Computed values

Within r2SCAN+rVV10, a polar o-phase (Pca21) ZrO2 (100) film with 6 layers of metal ions and vacuum on both sides (polar axis c, 1×2 cell, bare, doped with 1 Sn for Zr per 51 Å² cell, dopants in the outermost cation layer) (remark: this method missed its lab check; the doped film is only metastable; the doped film is only metastable with the dopants in the middle) is found to have a segregation energy from the film's middle (negative if favorable) of -0.297 eV per Sn.